DFT results

Within LAK on r2SCAN geometries, Ta-substituted ZnO (P63mc, Zn-site dopant fraction 2.08%, dopant density 8.8×10²⁰ cm⁻³) (regular array of uncharged dopant atoms, r2SCAN-optimized cell of the undoped host, site point group 3m, spin-orbit effects omitted) (remark: the same calculation in HSE06 missed its lab check) is found to have a Fermi level with the valence band maximum set to zero of 2.689 eV, an optical band gap widening of 1.342 eV, an electron optical mass of 0.510 mₑ and a bare plasma energy of 1.54 eV.

Within DFT (r2SCAN), beta-Ga2O3 (C2/m) containing 1.6×10²¹ fluorine atoms per cubic centimeter in place of 2.78% of its oxygen atoms (ordered neutral dopants, 3 Ga neighbors (1 tetrahedral), undoped-host lattice (r2SCAN), site sym. m, w/o SOC) (remark: the same calculation in HSE06 missed its lab check; another form is close in energy, and other methods may prefer it) is found to have a Fermi level with the valence band maximum set to zero of 4.219 eV, an optical band gap widening of 1.267 eV, an electron optical mass of 0.487 mₑ and a bare plasma energy of 2.12 eV.

Within LAK on r2SCAN geometries, β-Ga2O3 (C2/m) with Ge on 2.5% of the Ga sites (9.5×10²⁰ cm⁻³) (periodic array of neutral dopants, site beside 4 O, at the undoped r2SCAN lattice, site symmetry m, no spin-orbit coupling) (remark: the same calculation in HSE06 missed its lab check; another form is close in energy, and other methods may prefer it) is found to have a Fermi level with the valence band maximum set to zero of 4.192 eV, an optical band gap widening of 0.950 eV, an electron optical mass of 0.428 mₑ and a bare plasma energy of 1.75 eV.

In2O3 (Ia-3) with Si on 6.25% of the In sites (1.9×10²¹ cm⁻³) (periodic array of neutral dopants, site beside 6 O, at the undoped r2SCAN lattice, site symmetry -3, no spin-orbit coupling) was studied in TASK on r2SCAN geometries (remark: the same calculation in HSE06 missed its lab check; another form is close in energy, and other methods may prefer it), where its Fermi level with the valence band maximum set to zero equals 4.061 eV, its optical band gap widening equals 1.426 eV, its electron optical mass equals 0.475 mₑ and its bare plasma energy equals 2.35 eV.

Within DFT (r2SCAN), InAs (F-43m) with Si on 3.12% of the In sites (5.6×10²⁰ cm⁻³) (periodic array of neutral dopants, at the undoped r2SCAN+rVV10 lattice, no spin-orbit coupling) (remark: the same calculation in HSE06 missed its lab check; the Fermi level is uncertain; the sampled k-points may miss some valleys) is found to have a Fermi level with the valence band maximum set to zero of 1.380 eV and an optical band gap widening of 1.364 eV.

beta-Ga2O3 (C2/m) containing 1.6×10²¹ germanium atoms per cubic centimeter in place of 4.17% of its gallium atoms (dopants: neutral and periodic, site neighbors: 4 O, lattice: undoped r2SCAN, site symmetry: m, SOC: off) was studied in LAK on r2SCAN geometries (remark: the same calculation in HSE06 missed its lab check; another form is close in energy, and other methods may prefer it), where its Fermi level with the valence band maximum set to zero equals 4.451 eV, its optical band gap widening equals 1.219 eV, its electron optical mass equals 0.485 mₑ and its bare plasma energy equals 2.12 eV.

S-substituted GaN (P63mc, N-site dopant fraction 2.08%, dopant density 9.2×10²⁰ cm⁻³) (periodic neutral impurities, r2SCAN lattice of the undoped host, spin-orbit coupling neglected) was studied in HSE06 on r2SCAN geometries (remark: this method missed its lab check), where its Fermi level with the valence band maximum set to zero equals 4.302 eV, its optical band gap widening equals 1.271 eV, its electron optical mass equals 0.403 mₑ and its bare plasma energy equals 1.77 eV.

Fd-3m Ge_(1−x)As_x with x = 1.85% (8.1×10²⁰ substitutional As atoms per cm³) (neutral dopants in a periodic supercell, undoped r2SCAN lattice parameters, without SOC, CBM taken at L) was studied in DFT (r2SCAN) (remark: the same calculation in HSE06 missed its lab check; the Fermi level is uncertain; the sampled k-points may miss some valleys), where its Fermi level with the valence band maximum set to zero equals 0.855 eV and its optical band gap widening equals 0.495 eV.

Within DFT (r2SCAN), cubic In2O3 (space group Ia-3) in which Sn replaces 1.56% of the In atoms (4.8×10²⁰ cm⁻³) (ordered neutral dopants, site CN = 6 (O neighbors), undoped-host lattice (r2SCAN), site sym. -3, w/o SOC) (remark: the same calculation in HSE06 missed its lab check; another form is close in energy, and other methods may prefer it) is found to have a Fermi level with the valence band maximum set to zero of 2.459 eV, an optical band gap widening of 0.821 eV, an electron optical mass of 0.330 mₑ and a bare plasma energy of 1.41 eV.

Within DFT (r2SCAN), SiGe (F-43m) with Bi on 6.25% of the Ge sites (1.5×10²¹ cm⁻³) (ordered alloy, periodic array of neutral dopants, at the undoped r2SCAN lattice, no spin-orbit coupling) (remark: the same calculation in HSE06 missed its lab check; the Fermi level is uncertain; the sampled k-points may miss some valleys) is found to have a Fermi level with the valence band maximum set to zero of 1.040 eV.

cubic In2O3 (space group Ia-3) in which Sb replaces 3.12% of the In atoms (9.5×10²⁰ cm⁻³) (ordered neutral dopants, site CN = 6 (O neighbors), undoped-host lattice (r2SCAN), site sym. -3, w/o SOC) was studied in LAK on r2SCAN geometries (remark: the same calculation in HSE06 missed its lab check; another form is close in energy, and other methods may prefer it; the Fermi level is uncertain), where its Fermi level with the valence band maximum set to zero equals 3.416 eV and its optical band gap widening equals 1.528 eV.

hexagonal SiC (4H, P6₃mc) with 3.0×10²¹ As atoms/cm³ occupying 6.25% of the Si positions (ordered neutral k-site dopants, 4 C neighbors, undoped-host lattice (r2SCAN), site sym. 3m, w/o SOC) was studied in TASK on r2SCAN geometries (remark: the same calculation in HSE06 missed its lab check; another form is close in energy, and other methods may prefer it; the band is ill-defined at some k-points; the Fermi level is uncertain), where its Fermi level with the valence band maximum set to zero equals 3.287 eV.

In-substituted ZnO (P63mc, Zn-site dopant fraction 2.08%, dopant density 8.8×10²⁰ cm⁻³) (periodic neutral impurities, r2SCAN lattice of the undoped host, spin-orbit coupling neglected) was studied in HSE06 on r2SCAN geometries (remark: this method missed its lab check), where its Fermi level with the valence band maximum set to zero equals 3.333 eV, its optical band gap widening equals 0.943 eV, its electron optical mass equals 0.416 mₑ and its bare plasma energy equals 1.71 eV.

Within TASK on r2SCAN geometries, heavily silicon-doped GaAs (F-43m, 1.4×10²¹ dopant atoms/cm³ on 6.25% of the gallium sites) (periodic neutral impurities, r2SCAN lattice of the undoped host, spin-orbit coupling neglected) (remark: the same calculation in HSE06 missed its lab check; the sampled k-points may miss some valleys) is found to have a Fermi level with the valence band maximum set to zero of 2.259 eV, an optical band gap widening of 0.815 eV, an electron optical mass of 0.239 mₑ and a bare plasma energy of 2.81 eV.

Zn-site-doped ZnO (P63mc, [Al]/([Al]+[Zn]) = 2.78%, N_Al = 1.2×10²¹ cm⁻³) (periodic neutral impurities, r2SCAN lattice of the undoped host, spin-orbit coupling neglected) was studied in DFT (r2SCAN) (remark: the same calculation in HSE06 missed its lab check), where its Fermi level with the valence band maximum set to zero equals 2.424 eV, its optical band gap widening equals 1.329 eV, its electron optical mass equals 0.472 mₑ and its bare plasma energy equals 1.85 eV.

Within LAK on r2SCAN geometries, R3m-phase InGaZnO4 doped on the O site at F/(F + O) = 2.78 at.% (1.4×10²¹ F atoms/cm³) (crystal with Ga and Zn in separate layers, periodic array of neutral dopants, site beside 1 Ga and 3 Zn, at the undoped r2SCAN lattice, site symmetry m, no spin-orbit coupling) (remark: the same calculation in HSE06 missed its lab check; another form is close in energy, and other methods may prefer it) is found to have a Fermi level with the valence band maximum set to zero of 3.317 eV, an optical band gap widening of 1.350 eV, an electron optical mass of 0.466 mₑ and a bare plasma energy of 2.01 eV.